Computed values

According to PW6B95-D3(BJ)//ωB97X-D3(BJ) (ωB97X-V for some structures), the gas-phase reaction Ru(cymene) + C6H5OH → RuH(OC6H5)(cymene) (second reactant: a molecular model of a phenolic hydroxyl; surface modeled: an oxidised carbon mask, or a resist; cymene: p-cymene) (remark: not checked against measurements; another of the model's groups binds in the highest saddle, which may lie too low) has an enthalpy of activation at 298 K (singlet pathway, from separated reactants) of -64.3 kJ/mol.
At the PBE0-D3(BJ)//ωB97X-D3(BJ) level, the gas-phase oxygen transfer Ir(acac)(cod) + N2O → IrO(acac)(cod) + N2 (acac: acetylacetonate, cod: 1,5-cyclooctadiene) (remark: the same calculation in ωB97M-V missed its lab check on activation energies; spin-contaminated; strong spin-orbit coupling is left out; a far lower saddle may exist) shows an enthalpy of activation at 298 K (singlet pathway, from separated reactants) of 156.5 kJ/mol.
According to ωB97M-V//ωB97X-D3(BJ), NbI₅ + CH₃CH(CH₃)OH → Nb(CH₃CH(CH₃)O)I4 + HI (protonolysis, gas phase) (remark: this method missed its lab check on activation energies) has an enthalpy of activation at 298 K (singlet pathway, from separated reactants) of -6.6 kJ/mol.
At the PBE0-D3(BJ)//ωB97X-D3(BJ) level, the protolysis MoO₂Cl₂ + CH₃C(O)OH → MoO₂(CH₃C(O)O)Cl + HCl (gas phase) (remark: the same calculation in ωB97M-V missed its lab check on activation energies) shows an enthalpy of activation at 298 K (singlet pathway, from separated reactants) of 16.1 kJ/mol.
At the PBE0-D3(BJ)//ωB97X-D3(BJ) level, the gas-phase protolysis SnCl4 + (CH3)2NNH2 → Sn(CH3N(CH3)NH)Cl3 + HCl (remark: the same calculation in ωB97M-V missed its lab check on activation energies; the saddle lies below the separated products) shows an enthalpy of activation at 298 K (singlet pathway, from separated reactants) of 39.2 kJ/mol.
At the PBE0-D3(BJ)//ωB97X-D3(BJ) level, the gas-phase protolysis Pt(CH2CHCH2)2 + HBr → Pt(CH2CHCH2)Br + CH3CHCH2 (remark: the same calculation in ωB97M-V missed its lab check on activation energies) shows an enthalpy of activation at 298 K (singlet pathway, from separated reactants) of 42.5 kJ/mol.
According to r²SCAN-D4//ωB97X-D3(BJ), the gas-phase abstraction WO2Cl2 + SiCl3 → WO2Cl + SiCl4 (remark: the same calculation in ωB97M-V missed its lab check on activation energies; strong spin-orbit coupling is left out) has an enthalpic barrier at 298 K from infinitely separated reactants along the doublet reaction path of 17.1 kJ/mol.
According to ωB97M-V//ωB97X-D3(BJ), the gas-phase abstraction Ru(CH2CHCH2)2(cod) + CH3 → Ru(cyclo[CH2CH2CHCHCH2CHCHCH])(CH2CHCH2)2 + CH4 (cod: 1,5-cyclooctadiene) (remark: this method missed its lab check on activation energies) has an enthalpic barrier at 298 K from infinitely separated reactants along the doublet reaction path of 34.8 kJ/mol.
At the PBE0-D3(BJ)//ωB97X-D3(BJ) level, HfF₄ + CH₃CH(CH₃)OH → Hf(CH₃CH(CH₃)O)F₃ + HF (protonolysis, gas phase) (remark: the same calculation in ωB97M-V missed its lab check on activation energies; the saddle lies below the separated products) shows an enthalpy of activation at 298 K (singlet pathway, from separated reactants) of -14.2 kJ/mol.
At the ωB97M-V//ωB97X-D3(BJ) level, the gas-phase reaction Ni(allyl)Cp + SiH(CH₃)₃ → NiHCp + Si(CH₂CHCH₂)(CH₃)₃ (remark: not checked against measurements) shows a TS enthalpy relative to isolated reactants (triplet surface, T = 298 K) of 114.8 kJ/mol.
At the PW6B95-D3(BJ)//ωB97X-D3(BJ) level, the gas-phase protolysis Ni(CH2CHCH2)Cp + CH3C(O)OH → Ni(CH2CHCH2)(CH3C(O)O) + CpH (remark: the same calculation in ωB97M-V missed its lab check on activation energies; part of the path wasn't followed, so the barrier may be higher) shows an enthalpy of activation at 298 K (singlet pathway, from separated reactants) of 66.8 kJ/mol.
At the r²SCAN-D4//ωB97X-D3(BJ) level, the gas-phase protolysis HfCl4 + HBr → HfBrCl3 + HCl (remark: the same calculation in ωB97M-V missed its lab check on activation energies) shows an enthalpy of activation at 298 K (singlet pathway, from separated reactants) of 8.3 kJ/mol.
According to PW6B95-D3(BJ)//ωB97X-D3(BJ), the gas-phase reaction Ga(C₂H₅)₂F + HF → Ga(C₂H₅)F₂ + C₂H₆ (remark: the same calculation in ωB97M-V missed its lab check on activation energies) has an enthalpy of activation at 298 K (singlet pathway, from separated reactants) of 25.3 kJ/mol.
At the r²SCAN-D4//ωB97X-D3(BJ) level, the gas-phase oxidative addition Ir(EtCp)(CO) + SiH2Cl2 → Ir(SiH2Cl)(EtCp)Cl(CO) (remark: the same calculation in ωB97M-V missed its lab check on activation energies; a lower saddle may exist; strong spin-orbit coupling is left out) shows a TS enthalpy relative to isolated reactants (triplet surface, T = 298 K) of 0.6 kJ/mol.
At the PW6B95-D3(BJ)//ωB97X-D3(BJ) level, the gas-phase reaction Hf(CH3O)(MeCp)2(CH3) + HOSiH2OSiH2OH → Hf(OSiH2OSiH2OH)(CH3O)(MeCp)2 + CH4 (path: direct proton transfer from the second OH; second reactant: a molecular model of a pair of neighbouring silanols; surface modeled: silica) (remark: not checked against measurements) shows an enthalpy of activation at 298 K (singlet pathway, from separated reactants) of -7.0 kJ/mol.
According to PW6B95-D3(BJ)//ωB97X-D3(BJ), the gas-phase reaction AlH(CH₃)₂ + PH₃ → Al(CH₃)₂(PH₂) + H₂ (remark: the same calculation in ωB97M-V missed its lab check on activation energies) has an enthalpy of activation at 298 K (singlet pathway, from separated reactants) of 52.9 kJ/mol.
At the ωB97M-V//ωB97X-D3(BJ) level, the gas-phase ligand exchange Sn(N(CH3)2)4 + Zn(C2H5)2 → Sn(N(CH3)2)3(C2H5) + Zn(N(CH3)2)(C2H5) (remark: not checked against measurements) shows an enthalpy of activation at 298 K (singlet pathway, from separated reactants) of -15.8 kJ/mol.
At the PW6B95-D3(BJ)//ωB97X-D3(BJ) level, the gas-phase ligand exchange Ni(dmap)2 + SiH(CH3)3 → NiH(dmap) + Si(CH3)3(OCH(CH2N(CH3)2)(CH3)) (dmap: 1-dimethylamino-2-propoxide) (remark: not checked against measurements; the saddle lies below the separated products) shows a TS enthalpy relative to isolated reactants (triplet surface, T = 298 K) of 38.2 kJ/mol.
At the PW6B95-D3(BJ)//ωB97X-D3(BJ) level, the gas-phase reaction SiH₃N(CH₃)₂ + CH₃CH(CH₃)OH → SiH₃OCH(CH₃)₂ + HN(CH₃)₂ (remark: the same calculation in ωB97M-V missed its lab check on activation energies) shows an enthalpy of activation at 298 K (singlet pathway, from separated reactants) of 54.8 kJ/mol.
At the r²SCAN-D4//ωB97X-D3(BJ) level, the gas-phase reaction BBr₂Cl + HCl → BBrCl₂ + HBr (remark: the same calculation in ωB97M-V missed its lab check on activation energies) shows an enthalpy of activation at 298 K (singlet pathway, from separated reactants) of 65.1 kJ/mol.
According to ωB97M-V//ωB97X-D3(BJ), the gas-phase protolysis MgCp2 + N2H4 → Mg(NH2NH)Cp + CpH (remark: this method missed its lab check on activation energies; the saddle lies below the separated products) has an enthalpy of activation at 298 K (singlet pathway, from separated reactants) of 67.5 kJ/mol.
At the ωB97M-V//ωB97X-D3(BJ) level, the gas-phase protolysis Si(CH3)3(N(CH3)2) + CH3C(O)OH → Si(CH3)2(N(CH3)2)(OC(CH3)(O)) + CH4 (remark: this method missed its lab check on activation energies) shows an enthalpy of activation at 298 K (singlet pathway, from separated reactants) of 147.2 kJ/mol.
According to ωB97M-V//ωB97X-D3(BJ), the gas-phase formation of WHCl₄ and GeH₃Cl from WCl₅ and GeH₄ via ligand exchange (remark: not checked against measurements; strong spin-orbit coupling is left out) has an enthalpic barrier at 298 K from infinitely separated reactants along the doublet reaction path of 66.9 kJ/mol.
At the PW6B95-D3(BJ)//ωB97X-D3(BJ) level, the gas-phase ligand exchange Ti(CH3)Cl3 + Al(N(CH3)2)3 → Ti(N(CH3)2)Cl3 + Al(N(CH3)2)2(CH3) (remark: not checked against measurements) shows an enthalpy of activation at 298 K (singlet pathway, from separated reactants) of -26.9 kJ/mol.
At the ωB97M-V//ωB97X-D3(BJ) level, the gas-phase ligand exchange SiH2I2 + SnCl4 → SiHClI2 + SnHCl3 (remark: not checked against measurements) shows an enthalpy of activation at 298 K (singlet pathway, from separated reactants) of 125.5 kJ/mol.
According to ωB97M-V//ωB97X-D3(BJ), the gas-phase insertion TiCpCl3 + SiF2 → Ti(SiClF2)CpCl2 (remark: this method missed its lab check on activation energies) has an enthalpy of activation at 298 K (singlet pathway, from separated reactants) of 2.7 kJ/mol.
At the r²SCAN-D4//ωB97X-D3(BJ) level, ReF₆ + (CH₃)₂NNH₂ → Re(CH₃N(CH₃)NH)F₅ + HF (protonolysis, gas phase) (remark: the same calculation in ωB97M-V missed its lab check on activation energies; strong spin-orbit coupling is left out) shows an enthalpic barrier at 298 K from infinitely separated reactants along the doublet reaction path of -29.3 kJ/mol.
At the PBE0-D3(BJ)//ωB97X-D3(BJ) level, the gas-phase reaction TaH₂(CH₃)Cl₂ + H₂ → TaH₃Cl₂ + CH₄ (remark: the same calculation in ωB97M-V missed its lab check on activation energies) shows an enthalpy of activation at 298 K (singlet pathway, from separated reactants) of 57.0 kJ/mol.
According to PW6B95-D3(BJ)//ωB97X-D3(BJ), the gas-phase reaction (MeCp)Rh(1,3-chd) + CH₃SH → Rh(CH₃S)(1,3-chd) + MeCpH (MeCpH: 1-methylcyclopentadiene, chd: 1,3-cyclohexadiene) (remark: the same calculation in ωB97M-V missed its lab check on activation energies; the saddle lies below the separated products; part of the path wasn't followed, so the barrier may be higher) has an enthalpy of activation at 298 K (singlet pathway, from separated reactants) of 84.8 kJ/mol.
At the PBE0-D3(BJ)//ωB97X-D3(BJ) level, the gas-phase protolysis Ir(acac)(CO)2 + PH3 → Ir(PH2)(CO)2 + Hacac (Hacac: acetylacetone (enol), acac: acetylacetonate) (remark: the same calculation in ωB97M-V missed its lab check on activation energies; the saddle lies below the separated products) shows an enthalpy of activation at 298 K (singlet pathway, from separated reactants) of 42.5 kJ/mol.
At the CCSD(T)//ωB97X-D3(BJ) level, the gas-phase reaction SiBr₃NH₂ + NH₃ → SiBr₂(NH₂)₂ + HBr (remark: the same calculation in ωB97M-V missed its lab check on activation energies; its basis overbinds saddles with such heavy atoms, so the barrier is probably too low) shows an enthalpy of activation at 298 K (singlet pathway, from separated reactants) of 18.6 kJ/mol.
At the r²SCAN-D4//ωB97X-D3(BJ) level, the homogeneous gas reaction SiBr₄ + SiHCl → SiHBrClSiBr₃ (bond insertion) (remark: the same calculation in ωB97M-V missed its lab check on activation energies) shows an enthalpy of activation at 298 K (singlet pathway, from separated reactants) of -12.9 kJ/mol.